Simulation summary

Crystal	Symmetry	Theory	Young's modulus E [GPa]	Universal anisotropy index (5G_V/G_R + K_V/K_R − 6)
Sc2Fe3Ru	P63/mmc	r²SCAN	168	0.12